When one impact of a neutral 25 eV Ar atom on bare Al(111) (incident along the normal, aimed at a point 0.1 Å from the highest Al atom, on a line that passes 0.10 Å from Al at the top and 1.54 Å from Al 2.5 Å below the top, slab at 0 K) is calculated with r2SCAN molecular dynamics (remark: one trajectory, not a mean), the Ar projectile depth at deepest penetration (from the topmost host atom, positive downward) is -0.72 Å, the minimum projectile–Al separation during the impact is 1.51 Å and the highest single-atom aluminum recoil energy in the target is 17.80 eV.

When one impact of a neutral 50 eV Ar atom on bare Mo(110) (incident at 55° from the normal, on a line that passes 1.28 Å from Mo at the top and 1.59 Å from Mo at the top, slab at 0 K) is calculated with r2SCAN molecular dynamics (remark: one trajectory, not a mean), the Ar projectile depth at deepest penetration (from the topmost host atom, positive downward) is -1.40 Å, the minimum projectile–Mo separation during the impact is 1.63 Å and the highest single-atom molybdenum recoil energy in the target is 5.96 eV.

We ran r2SCAN molecular dynamics on one impact of a neutral 25 eV Ar atom on Si(111) surface terminated by one H per top-layer Si, after replacement of 5.2 per nm² of the H by Cl (incident along the normal, aimed at a point 0.1 Å from the highest Si atom, on a line that passes 0.10 Å from H 1.5 Å above the top and 0.10 Å from Si at the top, slab at 0 K) (remark: one trajectory, not a mean) and found that its Ar projectile depth at deepest penetration (from the topmost host atom, positive downward) is 0.08 Å, its minimum projectile–Cl separation during the impact is 3.17 Å, its minimum projectile–H separation during the impact is 1.26 Å, its minimum projectile–Si separation during the impact is 1.94 Å, its highest single-atom silicon recoil energy in the target is 6.98 eV and its highest single-atom chlorine recoil energy in the target is 0.18 eV.

When one impact of a neutral 25 eV Ar atom on clean MgO(100) (incident along the normal, aimed at a point 0.1 Å from the highest atom, which is O, on a line that passes 0.09 Å from O at the top and 0.10 Å from Mg 2.1 Å below the top, slab at 0 K) is calculated with r2SCAN molecular dynamics (remark: one trajectory, not a mean), the Ar projectile depth at deepest penetration (from the topmost host atom, positive downward) is -0.67 Å, the minimum projectile–Mg separation during the impact is 2.20 Å and the minimum projectile–O separation during the impact is 1.63 Å.

We ran r2SCAN molecular dynamics on one impact of a neutral 50 eV Ar atom on hydroxylated monoclinic HfO2(-111), with 2.3 terminal OH, 2.3 bridging OH and 2.3 H2O per nm² (incident along the normal, aimed at a point 0.1 Å from the highest Hf atom, on a line that passes 1.78 Å from O 1.0 Å below the top and 0.10 Å from Hf 2.1 Å below the top, slab at 0 K) (remark: the pseudopotentials make the closest collision's repulsion too high; one trajectory, not a mean) and found that its Ar projectile depth at deepest penetration (from the topmost host atom, positive downward) is 0.79 Å, its minimum projectile–H separation during the impact is 2.17 Å, its minimum projectile–Hf separation during the impact is 1.38 Å and its minimum projectile–O separation during the impact is 1.98 Å.

We ran r2SCAN molecular dynamics on one impact of a neutral 25 eV Ar atom on α-Al2O3(0001) covered by 15.3 bridging OH groups per nm² (incident along the normal, aimed at a point 0.1 Å from the highest Al atom, on a line that passes 1.63 Å from H 0.8 Å above the top and 1.67 Å from H 0.8 Å above the top, slab at 0 K) (remark: one trajectory, not a mean) and found that its Ar projectile depth at deepest penetration (from the topmost host atom, positive downward) is -0.47 Å, its minimum projectile–Al separation during the impact is 1.64 Å, its minimum projectile–H separation during the impact is 1.89 Å and its minimum projectile–O separation during the impact is 1.93 Å.

We ran r2SCAN molecular dynamics on one impact of a neutral 50 eV Ar atom on bare TiN(100) (incident along the normal, aimed at a point 0.1 Å from the middle of the widest gap between the top atoms, on a line that passes 1.40 Å from N at the top and 1.58 Å from N at the top, slab at 0 K) (remark: one trajectory, not a mean) and found that its Ar projectile depth at deepest penetration (from the topmost host atom, positive downward) is 1.17 Å, its minimum projectile–N separation during the impact is 1.75 Å, its minimum projectile–Ti separation during the impact is 1.65 Å, its highest single-atom titanium recoil energy in the target is 7.82 eV and its highest single-atom nitrogen recoil energy in the target is 3.75 eV.

When one impact of a neutral 35 eV Ar atom on reconstructed F-terminated a-SiO2 surface (incident along the normal, aimed at a point 0.1 Å from the highest Si atom, on a line that passes 0.89 Å from F 0.8 Å above the top and 0.10 Å from Si 0.4 Å below the top, slab at 0 K) is calculated with r2SCAN molecular dynamics (remark: one trajectory, not a mean; a learned potential made the glass), the Ar projectile depth at deepest penetration (from the topmost host atom, positive downward) is -0.81 Å, the minimum projectile–F separation during the impact is 1.59 Å, the minimum projectile–O separation during the impact is 1.87 Å, the minimum projectile–Si separation during the impact is 1.67 Å, the highest single-atom oxygen recoil energy in the target is 6.69 eV and the highest single-atom silicon recoil energy in the target is 3.13 eV.